- BaAl₂TiO₆ (space group No. 123), on the lattice of BaAl2HfO6: r2SCAN average electron effective mass 1.06 mₑ
- GaMgInO₄ (space group No. 160), at 7.5 GPa: PBEsol computed min. direct gap 2.478 eV
- cubic rubidium tantalate: r²SCAN+D3(BJ)-ATM total-energy difference E − E_Amm2 1.79 meV per atom
- CdSiN2 (space group R3m), -1% biaxial strain in the (0001) plane: LDA ΔE vs. the undeformed cell 2.781 meV per atom, average in-plane normal stress (+ tensile, − compressive) -3.063 GPa
- Sn3Ge5 (space group P3m1): r2SCAN (remark: doubtful: so small a gap may close between the k-points) computed bandgap energy 0.0 eV
- ordered MoS₁.₂₅Se₀.₇₅ (space group No. 6): PBE+D3(BJ) cell volume per atom 18 Å3/atom
- ZrTi₂N₃ (space group No. 164), at 5 GPa: PW91 density of states N(E) averaged over approximately E_F ± 0.2 eV 0.352 states/eV per atom
- CuGaI₄ (space group No. 10), at 3 GPa: r²SCAN+D3(BJ) unit cell dimension a 6.353 Å, unit-cell parameter b 3.923 Å, unit-cell parameter c 6.757 Å, mass density 6.319 g cm⁻³, mean NN distance 2.753 Å, min. Cu–1NN distance 2.768 Å
- GeSi₂N₄ (space group No. 11), -0.5% biaxial strain in the (010) plane: PBEsol (remark: doubtful) average electron effective mass 0.43 mₑ
- B₂Te₅ (space group No. 87): PBEsol lowest optical phonon frequency at Γ (imaginary shown as negative) 85.18 cm^-1
- TiVO₄ (space group No. 119), started as Pmn21: PBEsol cell volume per atom 11 Å3/atom
- AgIn₂Sn₂ (space group No. 139), +2% uniaxial strain along [110]: LDA density of states N(E) averaged over approximately E_F ± 0.2 eV 0.411 states/eV per atom
- GeSiN₂O (space group No. 9), -1.5% biaxial strain in the (001) plane: PET-OMAD-S (machine-learned potential) cell volume per atom 13 Å3/atom
- SrCaNb2O6 (space group P4/mmm): LDA (remark: doubtful) density of states N(E) averaged over approximately E_F ± 0.2 eV 0.242 states/eV per atom
- TiTaNbAl₉ (space group No. 42): r2SCAN density of states N(E) averaged over approximately E_F ± 0.4 eV 0.252 states/eV per atom
- Cd₂Mn₃O₈ (space group No. 12): WC maximum site-projected spin moment 2.737 Bohr magnetons
- Ni₃Sn₂Bi₂ (space group No. 8): PBEsol min. Ni–1NN distance 2.511 Å, maximum distance from Ni to its first-shell neighbors 2.886 Å
- Bi₂O₂Te (bismuth oxytelluride) (space group No. 139): PBE cell volume per atom 21 Å3/atom
- GaP (gallium monophosphide) (space group No. 194): PBEsol mass density 5.024 g cm⁻³, mean NN distance 2.554 Å, unit cell dimension a 3.562 Å, unit-cell parameter c 6.058 Å, shortest Ga nearest-neighbor distance 2.554 Å [lab value: GaP (zincblende, F-43m): density 4.14 g/cm³ (300 K)]
- WTiO₄ (space group No. 65), +2% uniaxial strain along [001]: PBEsol cell volume per atom 11 Å3/atom
- Al₂CO (aluminium monoxycarbide) (space group No. 187): PBE computed bandgap energy 1.9 eV
- ordered Cd₀.₆Hg₀.₄S₀.₄Te₀.₆ (space group No. 8), -1.5% biaxial strain in the (001) plane: r2SCAN (remark: doubtful: it includes the strain energy of another functional's geometry) ΔE vs. the undeformed cell 8.417 meV per atom
- BaAl₂HfO₆ (space group No. 123), at 6 GPa: PBE cell volume per atom 10 Å3/atom
- Mn3Co2NiGe6 (space group Cmmm): LDA magnetic moment 0.3 μ_B/atom